Simulation summary

Formula, System, Functional, Remark, Result
formation of [Ag(C3H4N2)2]⁺ from [Ag(C3H4N2)(H2O)2]⁺ and C3H4N2 in water with loss of 2 H2O, "ligand, in any protonation state: imidazole", r2SCAN-D4/SMD//B3LYP-D4 with 12 explicit outer waters, the same calculation in ωB97M-V/SMD missed its lab check; the method's mean absolute error on like measurements is 2.9 log units, log10 of the stability constant at 25 °C 6.1
aqueous-phase reaction [Pb(C3H4N2)(H2O)4]²⁺ + C3H4N2 → [Pb(C3H4N2)2(H2O)4]²⁺, "ligand, in any protonation state: pyrazole", ωB97M-V/SMD//B3LYP-D4 with no outer waters, this method missed its lab check; the method's mean absolute error on like measurements is 9.3 log units, log10 of the stability constant at 25 °C -0.8; standard Gibbs free energy change for the reaction at 25 °C 4.8 kJ/mol
the aqueous equilibrium [HfF4(H2O)4] + F⁻ ⇌ [HfF5(H2O)2]⁻ + 2 H2O, -, PBE0-D3(BJ)/SMD//B3LYP-D4 with 12 explicit outer waters, the same calculation in ωB97M-V/SMD missed its lab check; the method's mean absolute error on like measurements is 3.3 log units, log10 of the stability constant at 25 °C 6.5
formation of [Pd(C2H7NO)2]²⁺ from [Pd(C2H7NO)(H2O)2]²⁺ and C2H7NO with release of 2 H2O in aqueous solution, "ligand, in any protonation state: ethanolamine", ωB97M-V/SMD//B3LYP-D4 with no outer waters, this method missed its lab check; the method's mean absolute error on like measurements is 9.3 log units, log10 of the stability constant at 25 °C 14.6; standard Gibbs free energy change for the reaction at 25 °C -83.6 kJ/mol